Computed values

At the PET-OMat-S (machine-learned potential) level, Pt8Cu (I4/mmm) shows an isotropic shear modulus μ (Hill approximation) of 57.00 GPa, a VRH-averaged elastic modulus E of 157.9 GPa, a second-order elastic constant C11 of 318.8 GPa, a second-order elastic constant C12 of 165.0 GPa, a second-order elastic constant C13 of 204.1 GPa and a second-order elastic constant C33 of 273.9 GPa.
According to GAM, ordered Ba2PCl0.5Br0.5 (P2/m) has an isotropic shear modulus μ (Hill approximation) of 15.29 GPa, a VRH-averaged elastic modulus E of 38.55 GPa, an isotropic Poisson ratio (VRH) of 0.261, an aggregate compressional wave velocity VP of 3.440 km s⁻¹ and a transverse wave speed cT in a polycrystalline solid of 1.958 km s⁻¹.
At the PET-MAD-S 1.6 (machine-learned potential) level, HfPdZn4 (P4/mmm) shows an isotropic shear modulus μ (Hill approximation) of 39.84 GPa, a VRH-averaged elastic modulus E of 106.2 GPa, a second-order elastic constant C11 of 128.0 GPa, a second-order elastic constant C12 of 99.68 GPa, a second-order elastic constant C13 of 89.15 GPa and a second-order elastic constant C33 of 140.2 GPa.
According to SevenNet-l3i5 (machine-learned potential), LaTiNi2Zn (I-4m2) has an isotropic shear modulus μ (Hill approximation) of 19.60 GPa, a VRH-averaged elastic modulus E of 55.51 GPa, a second-order elastic constant C11 of 127.5 GPa, a second-order elastic constant C12 of 111.6 GPa, a second-order elastic constant C13 of 94.26 GPa and a second-order elastic constant C33 of 139.4 GPa.
At the MACE-MPA-0 (machine-learned potential) level, TiIn6 (Fm-3m) shows an isotropic shear modulus μ (Hill approximation) of 19.87 GPa, a VRH-averaged elastic modulus E of 52.45 GPa, a second-order elastic constant C11 of 72.69 GPa, a second-order elastic constant C12 of 36.41 GPa, a second-order elastic constant C44 of 21.12 GPa and an isotropic Poisson ratio (VRH) of 0.320.
At the SevenNet-0 (machine-learned potential) level, BaPb5Sr2Ta4O18 (P-6) shows an isotropic shear modulus μ (Hill approximation) of 25.08 GPa, a VRH-averaged elastic modulus E of 68.22 GPa, a Γ-point frequency of the computational cell's topmost phonon branch of 750.4 cm⁻¹, a Ba3SrTa2O9–Pb3SrTa2O9 mixing energy (P63/m endmembers as reference) of -6.877 meV/atom, an isotropic Poisson ratio (VRH) of 0.360 and an aggregate compressional wave velocity VP of 3.824 km s⁻¹.
According to Stillinger-Weber (force field), Cd3HgZn2Se6 (Cm) has an isotropic shear modulus μ (Hill approximation) of 27.46 GPa, a VRH-averaged elastic modulus E of 71.06 GPa, a Γ-point frequency of the computational cell's topmost phonon branch of 313.0 cm⁻¹, a Hg2ZnSe3–Cd2ZnSe3 mixing energy (P3m1 endmembers as reference) of 0.211 meV/atom, an isotropic Poisson ratio (VRH) of 0.294 and an aggregate compressional wave velocity VP of 3.932 km s⁻¹.
According to SevenNet-0 (machine-learned potential), Be5S4Te (I-4m2) has an isotropic shear modulus μ (Hill approximation) of 44.48 GPa, a VRH-averaged elastic modulus E of 113.5 GPa, a second-order elastic constant C11 of 146.7 GPa, a second-order elastic constant C12 of 43.82 GPa, a second-order elastic constant C13 of 60.81 GPa and a second-order elastic constant C33 of 132.6 GPa.
At the MACE-MPA-0 (machine-learned potential) level, TaNb4N5 (Amm2) shows an isotropic shear modulus μ (Hill approximation) of 175.4 GPa, a VRH-averaged elastic modulus E of 460.1 GPa, an isotropic Poisson ratio (VRH) of 0.311, an aggregate compressional wave velocity VP of 8.224 km s⁻¹, a transverse wave speed cT in a polycrystalline solid of 4.304 km s⁻¹ and a Debye temperature derived from elastic moduli of 646.2 K.
At the MACE-MPA-0 (machine-learned potential) level, ordered PtSi1.5Ge0.5 (Pm) shows an isotropic shear modulus μ (Hill approximation) of 54.14 GPa, a VRH-averaged elastic modulus E of 145.3 GPa, a Γ-point frequency of the computational cell's topmost phonon branch of 395.2 cm⁻¹, an isotropic Poisson ratio (VRH) of 0.342, an aggregate compressional wave velocity VP of 4.991 km s⁻¹ and a transverse wave speed cT in a polycrystalline solid of 2.447 km s⁻¹.
According to DFT-PBEsol, Ag2AlF5 (Immm) has an isotropic shear modulus μ (Hill approximation) of 20.87 GPa, a VRH-averaged elastic modulus E of 57.20 GPa, an isotropic Poisson ratio (VRH) of 0.370, an aggregate compressional wave velocity VP of 4.304 km s⁻¹ and a transverse wave speed cT in a polycrystalline solid of 1.954 km s⁻¹.
According to DFT-PBEsol, MgHgSiGeAs4 (I-4) has an isotropic shear modulus μ (Hill approximation) of 27.77 GPa, a VRH-averaged elastic modulus E of 72.46 GPa, a second-order elastic constant C11 of 89.59 GPa, a second-order elastic constant C12 of 49.01 GPa, a second-order elastic constant C13 of 50.02 GPa and a second-order elastic constant C33 of 79.34 GPa.
According to SevenNet-0 (machine-learned potential), Sc2InF7 (Cmmm) has an isotropic shear modulus μ (Hill approximation) of 34.21 GPa, a VRH-averaged elastic modulus E of 88.60 GPa, an isotropic Poisson ratio (VRH) of 0.295, an aggregate compressional wave velocity VP of 5.608 km s⁻¹, a transverse wave speed cT in a polycrystalline solid of 3.024 km s⁻¹ and a Debye temperature derived from elastic moduli of 407.6 K.
At the MACE-MPA-0 (machine-learned potential) level, YPdZn4 (R3m) (remark: doubtful: the cell is unstable against strain in DFT) shows an isotropic shear modulus μ (Hill approximation) of 16.48 GPa, a VRH-averaged elastic modulus E of 46.35 GPa, a second-order elastic constant C11 of 112.5 GPa, a second-order elastic constant C12 of 65.90 GPa, a second-order elastic constant C13 of 66.27 GPa and a second-order elastic constant C33 of 116.6 GPa.
At the SevenNet-l3i5 (machine-learned potential) level, Cd2Gd2NiPtGe4 (C222) shows an isotropic shear modulus μ (Hill approximation) of 21.60 GPa, a VRH-averaged elastic modulus E of 60.23 GPa, a Γ-point frequency of the computational cell's topmost phonon branch of 247.7 cm⁻¹, a CdGdPtGe2–CdGdNiGe2 mixing energy (I-4m2 endmembers as reference) of -9.116 meV/atom, an isotropic Poisson ratio (VRH) of 0.394 and an aggregate compressional wave velocity VP of 3.672 km s⁻¹.
According to rVV10, PoTe3Cl4 (Cm) has an isotropic shear modulus μ (Hill approximation) of 11.48 GPa, a VRH-averaged elastic modulus E of 29.25 GPa, a Γ-point frequency of the computational cell's topmost phonon branch of 269.3 cm⁻¹, a PoCl–TeCl mixing energy (C2/m endmembers as reference) of -2.299 meV/atom and an isotropic Poisson ratio (VRH) of 0.274.
According to DFT-PBEsol, RbNa2CuO2 (Pnnm) has an isotropic shear modulus μ (Hill approximation) of 17.16 GPa, a VRH-averaged elastic modulus E of 44.24 GPa, an isotropic Poisson ratio (VRH) of 0.289, an aggregate compressional wave velocity VP of 4.045 km s⁻¹ and a transverse wave speed cT in a polycrystalline solid of 2.203 km s⁻¹.
At the PET-MAD-S 1.6 (machine-learned potential) level, MgYCu2 (Fm-3m) shows an isotropic shear modulus μ (Hill approximation) of 27.45 GPa, a VRH-averaged elastic modulus E of 72.18 GPa, a second-order elastic constant C11 of 94.85 GPa, a second-order elastic constant C12 of 49.99 GPa, a second-order elastic constant C44 of 31.41 GPa and an isotropic Poisson ratio (VRH) of 0.315.
According to PET-OMAD-S (machine-learned potential), half-Heusler VCoGe has an isotropic shear modulus μ (Hill approximation) of 83.41 GPa, a VRH-averaged elastic modulus E of 216.3 GPa, a second-order elastic constant C11 of 288.7 GPa, a second-order elastic constant C12 of 121.1 GPa, a second-order elastic constant C44 of 83.16 GPa and an isotropic Poisson ratio (VRH) of 0.296.
According to MACE-MPA-0 (machine-learned potential), NbNi5 (Cmmm) has an isotropic shear modulus μ (Hill approximation) of 95.57 GPa, a VRH-averaged elastic modulus E of 249.1 GPa, an isotropic Poisson ratio (VRH) of 0.303, an aggregate compressional wave velocity VP of 6.155 km s⁻¹, a transverse wave speed cT in a polycrystalline solid of 3.273 km s⁻¹ and a Debye temperature derived from elastic moduli of 475.8 K.
According to PET-MAD-S 1.6 (machine-learned potential), Sr2Ca4TeSe2S3 (C2) has an isotropic shear modulus μ (Hill approximation) of 33.01 GPa, a VRH-averaged elastic modulus E of 81.11 GPa, a Γ-point frequency of the computational cell's topmost phonon branch of 251.1 cm⁻¹, a Sr2Ca4TeSe5–Sr2Ca4TeS5 mixing energy (C2 endmembers as reference) of 5.983 meV/atom, an isotropic Poisson ratio (VRH) of 0.229 and an aggregate compressional wave velocity VP of 5.066 km s⁻¹.
According to PET-MAD-S 1.6+D3(BJ) (machine-learned potential), Sr2Ca4P3At3 (C2/m) has an isotropic shear modulus μ (Hill approximation) of 17.48 GPa, a VRH-averaged elastic modulus E of 43.94 GPa, a Γ-point frequency of the computational cell's topmost phonon branch of 271.6 cm⁻¹, a Sr2PAt–Ca2PAt mixing energy (R-3m endmembers as reference) of 5.706 meV/atom, an isotropic Poisson ratio (VRH) of 0.257 and an aggregate compressional wave velocity VP of 3.430 km s⁻¹.
At the MACE-MPA-0 (machine-learned potential) level, RhCu3 (P-6m2) shows an isotropic shear modulus μ (Hill approximation) of 56.18 GPa, a VRH-averaged elastic modulus E of 149.7 GPa, a second-order elastic constant C11 of 238.4 GPa, a second-order elastic constant C12 of 132.6 GPa, a second-order elastic constant C13 of 87.60 GPa and a second-order elastic constant C33 of 250.7 GPa.
At the PET-OMat-S (machine-learned potential) level, SrMgSb (I4/mmm) shows an isotropic shear modulus μ (Hill approximation) of 25.50 GPa, a VRH-averaged elastic modulus E of 62.59 GPa, a second-order elastic constant C11 of 69.71 GPa, a second-order elastic constant C12 of 38.30 GPa, a second-order elastic constant C13 of 14.13 GPa and a second-order elastic constant C33 of 73.66 GPa.
At the MACE-MPA-0 (machine-learned potential) level, NbAgCo3Ni (R3m) shows an isotropic shear modulus μ (Hill approximation) of 87.57 GPa, a VRH-averaged elastic modulus E of 229.6 GPa, a Γ-point frequency of the computational cell's topmost phonon branch of 304.8 cm⁻¹, a NbAgCo4–NbAgNi4 mixing energy (F-43m endmembers as reference) of 5.764 meV/atom, an isotropic Poisson ratio (VRH) of 0.311 and an aggregate compressional wave velocity VP of 5.825 km s⁻¹.
At the PET-OMAD-S (machine-learned potential) level, MgBeGe2As4 (I-4) shows an isotropic shear modulus μ (Hill approximation) of 30.49 GPa, a VRH-averaged elastic modulus E of 78.47 GPa, a second-order elastic constant C11 of 87.97 GPa, a second-order elastic constant C12 of 47.80 GPa, a second-order elastic constant C13 of 47.59 GPa and a second-order elastic constant C33 of 90.55 GPa.
At the SevenNet-0 (machine-learned potential) level, ordered Zr0.5Ti1.5Ta (P4/mmm) (remark: doubtful: it relaxed to a cell whose proportions differ from the given one's by over 8%) shows an isotropic shear modulus μ (Hill approximation) of 6.22 GPa, a VRH-averaged elastic modulus E of 18.37 GPa, a second-order elastic constant C11 of 136.9 GPa, a second-order elastic constant C12 of 116.8 GPa, a second-order elastic constant C13 of 117.0 GPa and a second-order elastic constant C33 of 139.7 GPa.
At the PET-OMat-S (machine-learned potential) level, Nb6Mo4CoRu (I4/mmm) shows an isotropic shear modulus μ (Hill approximation) of 67.37 GPa, a VRH-averaged elastic modulus E of 182.4 GPa, a Γ-point frequency of the computational cell's topmost phonon branch of 253.3 cm⁻¹, a Nb3Mo2Co–Nb3Mo2Ru mixing energy (P4/mmm endmembers as reference) of 4.108 meV/atom, an isotropic Poisson ratio (VRH) of 0.354 and an aggregate compressional wave velocity VP of 5.673 km s⁻¹.
At the DFT-PBEsol level, Ba2SrPbTeS3 (Pm) shows an isotropic shear modulus μ (Hill approximation) of 22.64 GPa, a VRH-averaged elastic modulus E of 57.52 GPa, a Γ-point frequency of the computational cell's topmost phonon branch of 214.5 cm⁻¹, a Ba2SrPbTe4–Ba2SrPbS4 mixing energy (P2/m endmembers as reference) of 25.85 meV/atom, an isotropic Poisson ratio (VRH) of 0.271 and an aggregate compressional wave velocity VP of 3.696 km s⁻¹.
According to Stillinger-Weber (force field), Cd4ZnS2Se3 (Imm2) has an isotropic shear modulus μ (Hill approximation) of 34.82 GPa, a VRH-averaged elastic modulus E of 87.65 GPa, an isotropic Poisson ratio (VRH) of 0.259, an aggregate compressional wave velocity VP of 4.484 km s⁻¹, a transverse wave speed cT in a polycrystalline solid of 2.558 km s⁻¹ and a Debye temperature derived from elastic moduli of 287.7 K.
At the PET-OMAD-S (machine-learned potential) level, YWO4 (Cmmm) shows an isotropic shear modulus μ (Hill approximation) of 63.60 GPa, a VRH-averaged elastic modulus E of 171.3 GPa, an isotropic Poisson ratio (VRH) of 0.347, an aggregate compressional wave velocity VP of 6.115 km s⁻¹, a transverse wave speed cT in a polycrystalline solid of 2.962 km s⁻¹ and a Debye temperature derived from elastic moduli of 423.0 K.
According to PET-OMAD-S (machine-learned potential), SrYPtGa (Amm2) has an isotropic shear modulus μ (Hill approximation) of 21.00 GPa, a VRH-averaged elastic modulus E of 55.09 GPa, an isotropic Poisson ratio (VRH) of 0.312, an aggregate compressional wave velocity VP of 3.252 km s⁻¹, a transverse wave speed cT in a polycrystalline solid of 1.700 km s⁻¹ and a Debye temperature derived from elastic moduli of 193.1 K.